Crystal & Symmetry & Case & Theory & Remark & Result \\
\hline
NiRh$_{3}$O$_{8}$ & Fmmm & - & r2SCAN+U & - & modulus of elasticity in shear 85 GPa; Young's modulus of elasticity 224 GPa \\
K2TaSe2 & P63/mmc & - & r2SCAN+rVV10 & - & density ρ 5.02 g cm⁻³; energy relative to the most stable decomposition products 362 meV atom⁻¹; cohesive energy per atom 3.90 eV/atom; N(E$_{F}$) 0.12 per eV per atom \\
NaTaN$_{2}$ & I$\bar{4}$2d & - & r²SCAN & - & density ρ 6.17 g cm⁻³; energy relative to the most stable decomposition products 33 meV atom⁻¹; cohesive energy per atom 5.74 eV/atom \\
OsSbS & Fdd2 & - & r²SCAN & - & clamped-ion permittivity ε$_{∞}$ computed with the r2SCAN functional 17.01 \\
SnSiI8 & P213 & (210) surface & r2SCAN+rVV10 & - & surface energy γ 0.11 J/m² \\
TlGa$_{3}$Mo$_{3}$O$_{11}$ & P6$_{3}$mc & - & r²SCAN & - & density ρ 7.23 g cm⁻³; energy relative to the most stable decomposition products 4 meV atom⁻¹; cohesive energy per atom 5.26 eV/atom \\
Ba2Y2Ni4Ir3 & C2/m & - & r²SCAN & - & mean atomic volume 21.0 Å3/atom \\
Hf$_{2}$Nb$_{3}$Al$_{2}$Si$_{2}$ & Pnma & (101) surface plane & RPBE & on (101), C next to Hf and Nb, H to Al and Nb & E$_{ads}$(dissociated CH$_{4}$, adjacent fragments, RPBE) -0.27 eV \\